Calculated properties

When the S$_{\mathrm{O}}$ defect in monoclinic ZnGaInO$_{4}$ (space group P2/m, no. 10) (ordered cation arrangement, at the O site with 1 Ga and 3 In nearest neighbours, mean distance 2.15 Å, net magnetization 1 μB in charge state +5 and 0 μB in charge state +4, metastable structure in charge state +4) is calculated with r²SCAN (remark: it has rearranged away from the named sites; one charge is never the lowest (negative U); an unsure charge correction; one charge would lose its carrier to a band; such values missed their lab check), the effective phonon energy ħΩ in charge state +5, along the +5/+4 configuration coordinate is 29 meV, the structural relaxation energy of the q = +4 state from the atomic positions of the q = +5 state is 1.33 eV, the S$_{HR}$ in charge state +4, from the geometry of charge state +5 is 33, the effective phonon energy ħΩ in charge state +4, along the +5/+4 configuration coordinate is 37 meV and the free-to-bound emission linewidth at 0 K (electron capture in charge state +5) is 0.58 eV. When the Co$_{\mathrm{Hf}}$ defect in monoclinic HfO$_{2}$ (spin-polarized, total moment 3 μB at charge state +2 and 2 μB at charge state +1, not the lowest-energy structure but a metastable one at charge state +2) is calculated with HSE06 (remark: the same atoms are lower as another defect; the spin is unsure; such values missed their lab check), the effective phonon energy ħΩ in charge state +2, along the +2/+1 configuration coordinate is 25 meV, the structural relaxation energy of the q = +1 state from the atomic positions of the q = +2 state is 1.23 eV, the S$_{HR}$ in charge state +1, from the geometry of charge state +2 is 37, the effective phonon energy ħΩ in charge state +1, along the +2/+1 configuration coordinate is 29 meV and the free-to-bound emission linewidth at 0 K (electron capture in charge state +2) is 0.54 eV.